Simulation summary

Compound  Symmetry  Case  Functional  Remark  Result
hcp gold  -  point defect Cd_Au, substitution level 1/36  GGA-PBE  doubtful  substitution energy -0.47 eV
strontium nitride fluoride (Sr₂NF)  -  slab cut parallel to the (11-20) plane, ~8 Å thick ({110} of the parent cubic lattice), outermost F replaced by Cl  GGA-PBE  -  ionization energy 2.49 eV
Ti₂ZrHf₃N₆  Pm  -  r²SCAN  -  density of states within about 0.4 eV of the Fermi level 0.342 states/eV per atom
Ta₂AsP  Imm2  point defect Ge_P, substitution level 1/9  GGA-PBE  -  lattice constant a 3.398 Å; lattice constant b 3.420 Å; lattice constant c 11.59 Å; mean distance from the doped site to its 6 nearest neighbours 2.614 Å; change in volume per atom 0.619 %